Computed values

optB88-vdW run on WSe3 (space group P4/ncc), -1% biaxial strain in the (001) plane finished: atomic volume = 29.5 Å^3/atom
SevenNet-0 (machine-learned potential) run on SbHF2 (space group P4/mmm, no. 123) finished: atomic volume = 20.9 Å^3/atom